Simulation summary

According to r2SCAN+rVV10, rhombohedral SmRbTe2 in R-3m has a single-axis rms displacement u_rms (Rb, 298 K) of 0.140 angstrom, a single-axis rms displacement u_rms (Sm, 298 K) of 0.108 angstrom and a single-axis rms displacement u_rms (Te, 298 K) of 0.109 angstrom.

According to r2SCAN+rVV10, tetragonal CdMgSe2 in P-4m2 has a single-axis rms displacement u_rms (Mg, 298 K) of 0.133 angstrom, a single-axis rms displacement u_rms (Cd, 298 K) of 0.142 angstrom and a single-axis rms displacement u_rms (Se, 298 K) of 0.125 angstrom.

At the r2SCAN+U level, CsCoCl3·2H2O in Pcca shows a single-axis rms displacement u_rms (Cs, 298 K) of 0.180 angstrom, a single-axis rms displacement u_rms (Co, 298 K) of 0.129 angstrom, a single-axis rms displacement u_rms (O, 298 K) of 0.156 angstrom, a single-axis rms displacement u_rms (H, 298 K) of 0.203 angstrom and a single-axis rms displacement u_rms (Cl, 298 K) of 0.145 angstrom.

At the r²SCAN level, orthorhombic Al4BaO7 in Pnma shows a single-axis rms displacement u_rms (Ba, 298 K) of 0.126 angstrom, a single-axis rms displacement u_rms (Al, 298 K) of 0.076 angstrom and a single-axis rms displacement u_rms (O, 298 K) of 0.101 angstrom.